Calculated properties

According to r2SCAN+rVV10, C12H9GdN2O8 (Cc, #9) has an elastic tensor component C11 of 40.3 GPa, an elastic tensor component C12 of 17.7 GPa, an elastic tensor component C13 of 19.8 GPa, an elastic tensor component C22 of 52.5 GPa, an elastic tensor component C23 of 22.9 GPa and an elastic tensor component C33 of 28.9 GPa.
According to DFT (r2SCAN), Ti2CoNiIr2Ga2 (P-4m2, #115) has a shear modulus G of 64.5 GPa, a Young's modulus (Y) of 176 GPa, a Poisson's coefficient ν of 0.36, a crystallographic density Dx of 11.3 g/cm³, a modulus of hydrostatic compression of 211 GPa and a universal anisotropy index (5G_V/GR + KV/KR − 6) of 3.0.
According to DFT (r2SCAN), AlVO4 (P2/c) has a density of states effective mass for electrons of 2.8 mₑ, a CB effective density of states at 300 K of 1.2e+20 cm^-3, a CB1–CB2 separation of 0.33 eV, an effective mass (holes) of 1.2 mₑ, a mh* (DOS) of 2.1 mₑ and an effective density of states for holes at T = 300 K of 7.8e+19 cm^-3.
At the r2SCAN+rVV10 level, C15H14O6 (P2_1, #4) shows a mean atomic volume of 8.8 A^3/atom.